Calculated properties

Task: estimate the DFT-PBE result for B2 MnNi (on the lattice of NiTi).
Answer: density of states within about 0.2 eV of the Fermi level 0.742 states/eV per atom, mean Fermi velocity 3.416 10⁵ m/s, spin polarisation near the Fermi level -53.60 % and largest spin moment on one atom 3.648 μB